## Al4InP4Sb in I-4
GGA-PBEsol results
remark: doubtful
conduction-band effective mass: 0.33 m_e